r2SCAN+D3(BJ)-ATM run on orthorhombic KHg2InSe4 in I222, #23 finished: energy of formation = -0.7 eV/atom
DFT (LDA) run on tetragonal CaNi4SiP2 in P4/mmm, #123 finished: energy of formation = -0.8 eV/atom
DFT-r2SCAN run on orthorhombic Sn2Ge5C in Cmm2, #35 finished: energy of formation = 0.4 eV/atom
DFT-PBEsol run on monoclinic Y2PdSn3 in Cm, #8 finished: energy of formation = -0.8 eV/atom
r2SCAN+SOC run on trigonal InGa5P6 in P3m1, #156 (remark: doubtful: it includes the strain energy of another functional's geometry) finished: energy of formation = -0.5 eV/atom
r2SCAN+D3(BJ) run on trigonal Zn6SSe5 in P3m1, #156 finished: energy of formation = -0.9 eV/atom
BLYP run on orthorhombic NiCu3 in Pmmm, #47 (remark: doubtful: it includes the strain energy of another functional's geometry) finished: energy of formation = 0.1 eV/atom
MACE-MPA-0+D3(BJ) (machine-learned potential) run on triclinic MgCdZnS3 in P1, #1 finished: energy of formation = -1.0 eV/atom
rVV10 run on Hf3STe3Se2 in P1 finished: energy of formation = -1.1 eV/atom
DFT-PBEsol run on rhombohedral In4GaN2Sb3 in R3m, #160 finished: energy of formation = 0.2 eV/atom
DFT-PBEsol run on monoclinic PbTa2O6 in C2/m, #12 finished: energy of formation = -2.5 eV/atom
DFT-r2SCAN run on orthorhombic Ge4Se2STe in Cmmm, #65 finished: energy of formation = -0.1 eV/atom
rVV10 run on monoclinic Pt3TeS2Se3 in Cm, #8 finished: energy of formation = -0.4 eV/atom
DFT-PBEsol run on tetragonal Y2OsAgC in P4/mmm, #123 finished: energy of formation = -0.4 eV/atom
MS2 run on tetragonal MgHgSn2P4 in I-4, #82 (remark: doubtful: it includes the strain energy of another functional's geometry) finished: energy of formation = -0.2 eV/atom
optB88-vdW run on tetragonal TiNb2Al in P4_2/mmc, #131 (remark: doubtful: it includes the strain energy of another functional's geometry) finished: energy of formation = -0.2 eV/atom